Simulation summary

When CoRu2 (Cmcm) is calculated with r²SCAN, the bulk modulus K is 313 GPa.